With r²SCAN, we obtain for ScAgGa [Imm2, #44] (remark: doubtful: the average over energy may be far from the value at the Fermi level itself, and can even change the other way) a density of states within about 0.4 eV of the Fermi level of 0.504 states/eV per atom.
With HSE, we obtain for Na₂Pb₂S₃ [C2/m, #12] (under uniaxial strain of +1.5% in the [001] direction) a theoretical smallest direct gap of 2.111 eV.